Computed values

formula & symmetry & system & method & remark & result & observed \\
\hline
1T-platinum(IV) sulfide & - & sheared by +3.38% between the [1$\bar{1}$00] and [0001] axes & HSE06+D3 & - & calculated E$_{gap}$ 1.33 eV & unstrained PtS2 (P-3m1): band gap = 0.95 eV (layer-type structure) \\
ZrZnAl$_{2}$ & P4/mmm & - & r²SCAN & - & lowest optical phonon frequency at Γ (imaginary shown as negative) 136.2 1/cm & - \\
TaRu$_{2}$In & Fm$\bar{3}$m & - & HSE & doubtful: it includes the strain energy of another functional's geometry & enthalpy of formation -0.58 eV atom⁻¹ & - \\
RbTaSI2Cl2 & C2 & - & r²SCAN & - & volume per atom 36.2 Å^3/atom & - \\